formula	space group	theory	computed band gap [eV]
CuAu2TaTe4	P31	HSE06	1.80